Computed values

We ran PBEsol ΔSCF on r2SCAN+rVV10 geometries on a surface O atom (bonded to 3 Hf; 2.2 Å below the surface's top heavy atom; one of 6 alike) of hydroxylated monoclinic HfO2(-111), with 2.3 terminal OH, 2.3 bridging OH and 2.3 H2O per nm² (remark: its lab check passed, but had no case like this) and found that its O 1s core ionization energy (vacuum-level reference, calibrated using one measured peak) is 534.46 eV and its O 1s chemical shift referenced to the substrate's own O 1s line is -0.43 eV. When a Ga atom (bonded to 4 O; 3.60 Å from the defect) at interstitial H (charge +1; as a hydroxyl; nearest metals Ga at 2.3 Å, Zn at 2.4 Å, Ga at 2.7 Å, Zn at 2.9 Å and Ga at 3.6 Å) in amorphous In-Ga-Zn-O (In:Ga:Zn = 1:1:2) is calculated with HSE06 on r2SCAN geometries (remark: such values missed their lab check; a learned potential made the glass), the ⁷¹Ga QCC (C_Q) is -16.9 MHz. We ran CCSD(T)//ωB97X-D3(BJ) on TiCl$_{3}$(NH$_{2}$)(g) dissociating to TiCl$_{3}$(g) and NH$_{2}$(g) (remark: not checked against measurements; some of this molecule's thresholds have a large triples correction) and found that its BDE at 0 K is 3.55 eV. We ran optB88-vdW//rev-vdW-DF2 on Mo$_{3}$Al(211) in #223 (outer planes as cut: Mo2/Al2Mo2/Mo2/Mo2 at depths of 0.0/0.5/1.0/2.0 Å) (remark: not checked against measurements) and found that its γ$_{surf}$ is 2.97 J/m². We ran ωB97M-V//ωB97X-D3(BJ) on the gas-phase ion-pair formation e⁻ + SnHMe2 → SnMe2⁺ + H⁻ + e⁻ (remark: not checked against measurements) and found that its thermodynamic threshold energy at 0 K is 8.84 eV. We ran ωB97M-V/SMD//B3LYP-D4 on the second transition state in the aqueous cleavage of the Si-H bond of Si(GeH3)2F-H (a cluster model of SiGe) by HF2⁻ (3 further explicit waters, etchant at 1 mol/L, associative path; at this point: Si-F forms and H transfer) and found that its Si(central)–H(leaving) Wiberg index is 0.83, its q$_{IAO}$(central Si) is 1.05 e, its IAO charge on the leaving H is -0.25 e and its Wiberg bond index of the forming Si–F bond is 0.17. When the reaction Si-O + NH3 → Si-NH2 + H-O of one molecule with one Si-O bond in organosilicate glass (SiCOH) with two methyl groups to three Si (modelled as Si27C18O45H54) (at one 1.61 Å bond picked as typical, with the attacked Si bonded to 4 O, and the leaving O to 2 Si at an angle of 139° to the bond) is calculated with r2SCAN+rVV10 (remark: this method missed its lab check on reaction energies; the glass is a bond-switching model), the reaction free energy (25 °C, 1 bar of each gas) is 1.22 eV, the reaction free energy (400 °C, 1 bar of each gas) is 1.82 eV and the reaction free energy (900 °C, 1 bar of each gas) is 2.56 eV. When the reaction Ru(C6H6)(chd) → Ru(C6H6)* + chd (Ru(C6H6)(chd) = (benzene)(1,3-cyclohexadiene)ruthenium) on AlN(0001) with θ(NH$_{2}$) = 0.75 and θ(NH$_{3}$) = 0.25 per top-layer Al atom (1.00 nm² surface unit cell, gas-phase pressure of 10 Pa) is calculated with transition-state theory on rev-vdW-DF2//r2SCAN+rVV10 (remark: this method missed its lab check on sticking probabilities; a lower path may exist; a spin crossing wasn't calculated; the path was followed in a higher electronic state; the polar slab has an unscreened field), the activation energy of the reaction from the adsorbed state, from the local Arrhenius slope at 250 °C is 2.79 eV, the log10 of the forward rate constant from the adsorbed state (s⁻¹) at 250 °C is -12.4, the log10(k$_{rev}$/s⁻¹) at 250 °C is 8.6 and the log10 of the reaction probability per surface collision at 250 °C is -25.5. We ran rev-vdW-DF2//r2SCAN+rVV10 on the reaction OH(surface) + 1/2 Br2(g) → Br(surface) + 1/2 O2(g) + 1/2 H2(g) on hydroxylated monoclinic ZrO$_{2}$ ($\bar{1}$11) slab, 4.5 bridging OH per nm², 3.0 OH per nm² replaced by Br (surface area of 1.33 nm² per cell) (remark: not checked against measurements) and found that its integral reaction energy at this coverage, averaged from zero coverage is 1.50 eV. We ran ωB97M-V//r2SCAN+rVV10 on an inhibitor layer of (dimethylamino)dimethyl(octyl)silane (bound by SiMe2(nOct)(NMe2) + H* → SiC10H23* + C2H7N) on amorphous Al2O3 with 7.2 OH per nm² (1.11 nm² cell) (remark: r2SCAN+rVV10 missed its lab check on layers' densities and losses; one patch of a glass that a learned potential made; the slab has a lower form) and found that its number of molecules per unit area at saturation (until sites run out or further molecules gain over 0.8 eV less than the first) is 2.7 molecules per nm². We ran HSE06 (partly with r2SCAN force constants) + T-matrix and Boltzmann transport on the H$_{C}$ defect in C in #227 (charge state +1, off-center H, free-carrier scattering neglected, defect concentration 1×10²⁰ cm⁻³) (remark: the same calculation in r2SCAN missed its lab check on dopants that give free carriers; from a small supercell, whose images affect the defect strongly) and found that its phononic thermal conductivity k$_{ph}$ at 200 K is 1450 W/m·K, its phononic thermal conductivity k$_{ph}$ at 400 K is 559 W/m·K and its phononic thermal conductivity k$_{ph}$ at 600 K is 451 W/m·K. When B-substituted wurtzite Al$_{0.67}$Sc$_{0.33}$N (2.08% cation-site substitution) (zero stress, one Al$_{31}$Sc$_{16}$BN$_{48}$ special quasirandom structure (SQS)) is calculated with r2SCAN+rVV10 (remark: not checked against measurements), the a-axis length is 3.262 Å and the c-axis lattice constant is 4.958 Å. We ran HSE06 on r2SCAN geometries on an O atom (bonded to 2 In and 1 Zn; 3.00 Å from the defect) at interstitial H (charge -1; as H on metal; nearest metals Zn at 1.7 Å, In at 1.8 Å, Zn at 2.9 Å, In at 3.2 Å and Ga at 3.3 Å) in a-InGaZnO$_{4}$ (low density, 4.75 g/cc) (remark: such values missed their lab check; a learned potential made the glass; usually not the lowest form at this charge) and found that its ¹⁷O C_Q is -3.99 MHz. When [Co(NH$_{2}$OH)(H$_{2}$O)$_{5}$]²⁺(aq) (octahedral, quartet, ligand bound by 1 O on N, protonated at amine N; ligand, in any protonation state: hydroxylamine) is calculated with B3LYP-D4/C-PCM with no outer waters, the d(O–H) of the most positively charged hydrogen is 0.971 Å, the ZPE is 436.9 kJ/mol and the Co coordination number is 6. We ran r2SCAN+rVV10 on the Si$_{i}$ defect in Te-I (remark: this charge state isn't settled) and found that its QTAIM charge of the Si atom with the defect in the +4 charge state is 0.75 e. We ran transition-state theory on optB88-vdW//r2SCAN+rVV10 on the reaction Si-H* + SiH3(NSi2H6) → Si-SiH3* + disilazane on H-passivated Si(100)-2×1 with each dimer atom bonded to one H (1.18 nm² surface unit cell, gas-phase pressure of 10 Pa) (remark: r2SCAN+rVV10 missed its lab check on sticking probabilities) and found that its log10 of the net turnover frequency in s⁻¹ at 150 °C, neglecting competing reactions is -15.3, its log10 of the net turnover frequency in s⁻¹ at 250 °C, neglecting competing reactions is -12.6, its log10 of the net turnover frequency in s⁻¹ at 350 °C, neglecting competing reactions is -10.7 and its log10 of the net turnover frequency in s⁻¹ at 450 °C, neglecting competing reactions is -9.3.